DFT results

When an isolated Zn adatom at the A-type step (square microfacet) of Os(0001) is calculated with r2SCAN+rVV10, the closest Os contact distance at the base of the step is 2.60 Å, the Bader charge at the step's foot is 0.31 e and the Hirshfeld spin moment, absolute value, at the step's foot is 0.00 Bohr magnetons.